First-principles data

| Crystal | Symmetry | Theory | Result |
|---|---|---|---|
| MgYKCl$_{6}$ | P-31c, trigonal | r²SCAN+rVV10 | valence-band hole effective mass within the ab plane 14 m_0; m*$_{h}$,∥c 3.8 m_0 |
| UBa$_{2}$Cs$_{2}$S$_{6}$ | C2/m, monoclinic | r²SCAN+rVV10 | m*$_{h}$,b 1.4 m_0; m$_{h}$* along a 2.0 m_0; effective hole mass along the ab-plane normal 5.0 m_0 |
| rhombohedral Ca₂TmPaO₆ | R3 | r²SCAN | valence-band hole effective mass within the ab plane 2.0 m_0; m*$_{h}$,∥c 2.2 m_0 |
| SnCrYO$_{6}$ | Cc, monoclinic | r²SCAN+U | m*$_{h}$,b 2.2 m_0; effective mass of holes at 21° to the a-axis 3.5 m_0; effective mass of holes in a direction inclined at 7° to [101] 7.6 m_0 |
| C$_{9}$H$_{11}$MnN$_{9}$O$_{2}$ | C2/c, monoclinic | r²SCAN+rVV10 | m*$_{h}$,∥c 8.4 m_0 |
| TbGdO$_{2}$Br$_{2}$ | P4mm, tetragonal | r²SCAN+rVV10 | valence-band hole effective mass within the ab plane 2.2 m_0; m*$_{h}$,∥c 1.3 m_0 |
| WCrCa$_{2}$O$_{6}$ | P-1, triclinic | r²SCAN+U | effective mass of holes in a direction inclined at 22° to [1−10] 2.1 m_0; effective mass of holes in a direction inclined at 22° to [011] 3.1 m_0 |
| SrSiN$_{2}$ | Pna2$_{1}$, orthorhombic | r²SCAN | m*$_{h}$,∥c 0.82 m_0; m$_{h}$* along a 2.2 m_0; m*$_{h}$,b 2.9 m_0 |